Simulation summary

Q: What does HISS give for an O vacancy near the SiO$_{2}$/strained-Si$_{0.75}$Ge$_{0.25}$(110) interface, strain set by Si (5.1 Å into the amorphous SiO2 from interface 1, at a site bonded to 2 Si) (remark: one site in one model; one charge is only metastable; its rebonding leaves an atom further out short of a bond; the defect moves or rebonds away from this site; not converged with the cell's size; the same calculation in HSE06 missed its lab check)?
A: The trap energy E$_{T}$ − E$_{V}$ for the +2/0 transition, with respect to the Si$_{0.75}$Ge$_{0.25}$ valence band is -0.48 eV.

Q: What does HSE give for interstitially incorporated H close to where the HfO$_{2}$/SiO$_{2}$ stack meets a strained Si$_{0.75}$Ge$_{0.25}$(001) layer pseudomorphic to Si (0.1 Å into the Si0.75Ge0.25 from interface 1, the upper (001) face of Si0.75Ge0.25 against SiO2, bonded to 1 Ge + 1 Si at charge +1, bonded to 1 Si at charge -1) (remark: one site in one model; this method missed its lab check)?
A: The trap energy E$_{T}$ − E$_{V}$ for the +1/0 transition, with respect to the Si$_{0.75}$Ge$_{0.25}$ valence band is 0.50 eV, the distance below the Si$_{0.75}$Ge$_{0.25}$ CBM of the Fermi level at which charge states +1 and 0 have equal formation energy is 0.41 eV, the Fermi level above the amorphous SiO$_{2}$ VBM at which charge states +1 and 0 have equal formation energy is 4.72 eV, the separation between the amorphous SiO$_{2}$ conduction-band edge and the +1/0 trap level, E$_{C}$ − E$_{t}$ is 2.75 eV, the Fermi level above the amorphous HfO$_{2}$ VBM at which charge states +1 and 0 have equal formation energy is 3.96 eV and the separation between the amorphous HfO$_{2}$ conduction-band edge and the +1/0 trap level, E$_{C}$ − E$_{t}$ is 1.60 eV.